DFT results

Ni7Al2Pb2 (space group P-6m2, No. 187), using the Ni7Al2Ge2 cell parameters | r2SCAN | computed bandgap: 0.00 eV
Cu2WS4 (copper tungsten sulfide), two-dimensional (2D) nanosheet, +4% in-plane uniaxial strain perpendicular to the shortest lattice vector, other dimensions fixed | PW91+U | computed bandgap: 1.65 eV